DFT results

rVV10 run on Ga6In2SSe7 (Cm), 2D sheet, 1 layer thick finished: ΔH_f = -0.48 eV atom⁻¹
HSE run on strontium phosphide (Sr3P2) (P-3m1), (10-10) facet, 8.8 Å thick layer finished: IP = 3.66 eV
SevenNet-l3i5 (machine-learned potential) run on CaIrP (I41md) finished: ΔH_f = -0.91 eV atom⁻¹
HSE run on Al3ScSe4Te2 (C2) finished: ΔH_f = -0.92 eV atom⁻¹
rVV10 run on Al3MnSi2Y3 (P-62m), Sc-on-Y substitution, 1-in-9 replacement (remark: not the ground state) finished: density of electronic states g(E) within roughly 0.4 eV on either side of the Fermi level = 0.492 states/eV per atom, spin polarization ratio near the Fermi energy = -42.64 %, total magnetization of the cell = 5.074 μB, maximum spin magnetic moment on a single atom = 1.982 μB
r2SCAN+D3(BJ) run on gallium monoxide (GaO) (Immm), (010) facet, 7.9 Å thick layer finished: IP = 5.60 eV
PBE0 run on BeV2O6 (C2), neutral V interstitial, 36-atom cell (remark: doubtful: differences from other cells or methods may come from unequal k-meshes, smearings or other settings) finished: maximum spin magnetic moment on a single atom = 0.856 μB
HSE run on Al3Ir2PdZr3 (P-62m), (10-10) facet, 6.2 Å thick layer finished: workfunction = 3.65 eV
SCAN+rVV10 run on CdHgSe3Zn (Cm), (010) facet, 4.2 Å thick layer finished: EA = 3.88 eV
HSEsol run on Ga3Rh4Sc (R-3m) finished: density of electronic states g(E) within roughly 0.2 eV on either side of the Fermi level = 0.203 states/eV per atom
HSE run on B2C2Ca (I4/mcm), Y-on-Ca substitution, 1-in-8 replacement finished: calculated maximum gap around the Fermi energy = 0.780 eV, calculated highest occupied to lowest unoccupied eigenvalue gap = 0.000 eV
GGA-PBEsol run on Al4Co3Ir (P4/mmm), neutral Al on the Co site (site 3 of 3), 32-atom host supercell finished: mean outward relaxation of the nearest neighbours around the defect = 0.100 Å, greatest distance moved by any host atom = 0.102 Å